First-principles data

InAl3As4 (P-43m), Mo on In's site, an ordered alloy
functional: HSE06
distance from the Mo atom to its nearest neighbour, As (charge +1): 2.48 Å
displacement of the Mo atom from the lattice site (charge +1): 0.02 Å
distance from the Mo atom to its nearest neighbour, As (charge 0): 2.52 Å
displacement of the Mo atom from the lattice site (charge 0): 0.09 Å